{"formula": "CaZnIn", "sg": "Pnma", "xc": "PBEsol", "mean density of states in a window of roughly ±0.4 eV centred on E_F [states/eV per atom]": 0.421}
{"formula": "MgFeIr2", "sg": "Fm-3m", "case": "(110) surface, 6.4 Å film", "xc": "HSE06", "remark": "doubtful: it includes the strain energy of another functional's geometry", "specific surface energy [J/m²]": 2.38}
{"formula": "MgTaRh2", "sg": "I4/mmm", "case": "neutral Ta vacancy (VTa), 32-atom cell", "xc": "PBEsol", "mean density of states in a window of roughly ±0.4 eV centred on E_F [states/eV per atom]": 0.427}
{"formula": "BaTl2Cr2O8", "sg": "R-3m", "case": "neutral Tl vacancy, 26-atom cell", "xc": "OFR2", "remark": "doubtful", "net spin magnetisation per cell [μB]": 0.123, "max. atomic spin moment m_s [μB]": 0.038}